Calculated properties

crystal, space group, system, experimental value, theory, remark, result
diamond-cubic Ge, Fd-3m, -, "Poisson's ratio 0.278 (cubic), longitudinal speed of sound 5400 m/s, transverse speed of sound 3.18 km/s (298 K, quasi-isotropic), Debye temperature 366 K", DFT-PBE, -, Poisson's ratio (Hill average) 0.202; longitudinal speed of sound in a polycrystal 4.849 km/s; transverse speed of sound in a polycrystal 2.964 km/s; elastic Debye temperature 337.4 K
ZrHfSr2O6, "P4/mcc, tetragonal", -, -, B3LYP, -, theoretical band gap 5.77 eV
VTi2CN2, "Immm, orthorhombic", -, -, PET-OMat-S (machine-learned potential), without LO-TO splitting, highest zone-center phonon frequency 680 cm-1
NbWTi2O8, Cm, "neutral F interstitial, 36-atom cell, from the pure elements", -, DFT-r2SCAN, -, formation energy -1.71 eV
BaZrS3 (barium zirconium sulfide), "P3m1, trigonal", "(11-20) surface, 8.9-Å-thick slab", -, DFT-PBEsol, -, surface energy 0.22 J/m2
ilmenite-type potassium metaantimonate (11-20), -, 8.2-Å-thick slab, -, DFT-PBE, -, surface energy 0.57 J/m2
tellurium-I (0001), -, 5.9-Å-thick slab, -, DFT-PBE, doubtful: it includes the strain energy of another functional's geometry, surface energy 0.11 J/m2
B3N2P, Cm, "neutral B vacancy (site 1 of 6), 36-atom cell", -, DFT-PBEsol, -, theoretical widest gap near the Fermi level 0.217 eV; theoretical gap between filled and empty levels 0.000 eV
MoWTaP3, "P3m1, trigonal", "Ti-for-Ta substitution (TiTa), site fraction 1/4", -, DFT-r2SCAN, -, density of states within about 0.4 eV of the Fermi level 0.394 states/eV per atom
GaAl5N6, "P31m, trigonal", "C-for-N substitution (CN) (site 3 of 3), 16.7% C doping", -, DFT-PBEsol, -, net spin moment of the cell 1 μB; largest spin moment on one atom 0.279 μB
Co2HfSc (110), "Fm-3m, cubic", 6.7-Å-thick slab, -, DFT-PBE, -, surface energy 1.78 J/m2
MoNb2N3 (100), "Cmcm, orthorhombic", 8.8-Å-thick slab, -, r²SCAN+D3(BJ)-ATM, -, work function 3.93 eV
Al2PAs, Pmn21, "(110) surface, 10.2 Å film", -, PW91, doubtful: it includes the strain energy of another functional's geometry, surface energy 0.71 J/m2
HfSeTe, P3m1, -, -, r²SCAN+D3(BJ), doubtful: the gap is so narrow that the bands may be crossed or inverted, theoretical band gap 0.05 eV
TiNbC2, R-3m, "neutral Nb-on-Ti antisite, 28-atom cell, from the pure elements", -, DFT-PBE, -, formation energy 0.55 eV
YZnAsO, P4/nmm, "(100) surface, 7.9 Å film", -, DFT (LDA), -, electron affinity 2.97 eV
PbCaTi2O6, I-42m, -, -, MACE-MPA-0 (machine-learned potential), -, volume 12.1 Å³/atom
TiSSe, -, "neutral vacancy on the Se sublattice (VSe) in a sheet, supercell size: 36 atoms", -, DFT-r2SCAN, -, net spin moment of the cell 1.839 μB; largest spin moment on one atom 0.195 μB
BiScSb2Se2Te4, -, atomically thin sheet, -, WC, doubtful: it includes the strain energy of another functional's geometry, formation energy -0.46 eV/atom
ordered Ge0.5Si0.5O2 (100), "P-421m, tetragonal", 8.5-Å-thick slab, -, rigid-ion Morse (force field), -, surface energy 1.86 J/m2
zircon thorium germanate, -, -, "a = 7.24, c = 6.543 Å (zircon, 300 K, powder neutron diffraction), density 7.08 g/cm³ (zircon (β), directly measured density)", DFT-r2SCAN, -, lattice constant a 7.259 Å; lattice constant c 6.555 Å; density 7.090 g/cm³; mean distance to the nearest neighbour 1.857 Å; mean distance from Ge to its 4 nearest neighbours 1.757 Å
TiZrBa2O6, "Fm-3m, cubic", "Nb-for-Ti substitution (NbTi), site fraction 1/4", -, DFT-PBEsol, doubtful, substitution energy 1.28 eV
monoclinic zirconium dioxide (010), -, 5.2-Å-thick slab, -, DFT (LDA), -, ionization energy 4.04 eV
AlInPSb, "P3m1, trigonal", -, -, PET-MAD-S 1.6 (machine-learned potential), -, volume 27.2 Å³/atom
ZnSiN2 (zinc silicon nitride), "R3m, rhombohedral", "(11-20) surface, 4.5-Å-thick slab", -, SevenNet-l3i5+D3(BJ) (machine-learned potential), -, surface energy 1.74 J/m2
Cd3SeTe2 (010), "Imm2, orthorhombic", 13.8-Å-thick slab, -, DFT-PBE, -, ionization energy 5.35 eV
TaSiC2, R3m, "neutral Ta vacancy, 28-atom cell", -, optB86b-vdW, -, density of states within about 0.4 eV of the Fermi level 0.244 states/eV per atom
PdPtGeSi (010), "Pmc21, orthorhombic", 12.2-Å-thick slab, -, PW91, doubtful: it includes the strain energy of another functional's geometry, surface energy 1.38 J/m2
chalcopyrite silver thiogallate, -, -, band gap 2.55 eV (chalcopyrite), HSE06@PBE, -, theoretical smallest direct gap 2.168 eV
gamma-gallium selenide, -, "Sb-for-Se substitution (SbSe) (site 1 of 2), -1% (0001) epitaxial strain, dopant fraction 1/14", -, PET-OMat-S+D3(BJ) (machine-learned potential), -, substitution energy 1.87 eV
Ta2CSe, P-6m2, "(11-20) surface, 7.9 Å film", -, DFT-PBE, -, surface energy 1.56 J/m2
SnGeSeTe, "Pmc21, orthorhombic", -, -, rev-vdW-DF2, -, theoretical band gap 0.49 eV